PKU-5 (Al4B6O15) was studied in r2SCAN meta-GGA, where its in-plane (ab) electron effective mass equals 0.59 mₑ and its me* along c equals 0.70 mₑ. La2RuPd3Ge4 (P-4m2) was studied in r2SCAN meta-GGA, where its energy width ΔE of the hyperbolic window equals 0.00 eV and its mean imaginary dielectric constant ε₂ due to interband transitions at wavelengths of 800 to 2500 nm equals 34. Within HSE06 hybrid DFT, Ba2LuBiO6 (R-3) is found to have a theoretical direct gap Eg^dir of 3.52 eV, a theoretical band gap with SOC of 3.38 eV and a theoretical Eg^dir (with SOC) of 3.56 eV. Pt3Sn4 (C2/m) was studied in r2SCAN meta-GGA, where its theoretical band gap with SOC equals 0.00 eV. C16H14CuN8 (P21/c) was studied in r²SCAN+rVV10, where its H 1s orbital occupancy per atom equals 0.7 and its centre of gravity of the occupied H 1s states with respect to the top of the valence band equals -5.83 eV. Within r2SCAN meta-GGA, V6CrAl2 (P-3m1) is found to have a shortest V–Cr distance of 2.44 Å, a nearest-neighbour spacing d(V–V) of 2.52 Å and a shortest V–Al distance of 2.61 Å. C29H35NO6 (P1) was studied in r²SCAN+rVV10, where its distance to the convex hull equals 164 meV per atom, its cohesive energy equals 4.83 eV/atom and its calculated density equals 1.30 g/cc. Na3Ca2TcO6 (C2/m) was studied in r2SCAN meta-GGA, where its valence-band effective DOS at 300 K equals 4.8e+20 cm⁻³, its separation of the two highest valence bands in the VBM spin channel equals 0.03 eV and its energy separation between the spin-up and spin-down valence-band maxima equals 1.62 eV.